DFT results

Q: What does rev-vdW-DF2 give for Ti2FeAlO6 (Pmm2)?
A: The net moment is 0.55 μB/atom.

Task: estimate the PET-OMAD-S (machine-learned potential) result for trigonal Ru₂NiGe₂Si (P3m1) (external pressure of 6 GPa).
Answer: volume 12.5 Å³/atom

Task: estimate the MACE-MPA-0 (machine-learned potential) result for rhombohedral Li₈HfO₆ (R3̄) (uniaxial [0001] strain of +1%).
Answer: energy relative to the unstrained cell 0.453 meV/atom and uniaxial stress, positive in tension 1.590 GPa

Q: What does optB88-vdW give for cubic HfSi (Fm3̄m)?
A: The density of states at the Fermi level is 0.247 states/eV per atom.

Task: estimate the MACE-MPA-0 (machine-learned potential) result for Rb2FBr (P4/mbm).
Answer: volume 32.5 Å³/atom

Task: estimate the HSE06 result for tetragonal K₂FCl (P4/mmm).
Answer: calculated band gap 6.96 eV

Q: What does PET-OMAD-S (machine-learned potential) give for rhombohedral In₂NP (R3m) (biaxially strained by +2% in the (0001) plane)?
A: The energy relative to the unstrained cell is 7.528 meV/atom and the mean in-plane stress, positive in tension is 2.919 GPa.

Task: estimate the HSE06 result for SbAl2NP2 (I-4m2).
Answer: calculated band gap 0.00 eV

Q: What does PBE+D3(BJ) give for monoclinic HgPBr (Cm) (biaxially strained by +1.5% in the (001) plane)?
A: The lattice constant a is 7.739 Å, the lattice constant b is 4.447 Å, the lattice constant c is 5.725 Å, the density is 5.896 g/cm³, the mean distance to the nearest neighbour is 2.397 Å and the shortest distance from Hg to its first shell of neighbours is 2.582 Å.

Q: What does rSCAN give for α-Li₃Sb?
A: The hole mass (harmonic mean over directions) is 0.454 m_e.

Task: estimate the PBEsol result for a 2D sheet of Ni₂PClBr₂ (uniaxially strained in-plane by +3%, normal to a shortest lattice vector, remaining dimensions unchanged) (remark: doubtful).
Answer: work function 5.58 eV

Task: estimate the SCAN result for orthorhombic W₂NiPt (Pmm2).
Answer: calculated band gap 0.00 eV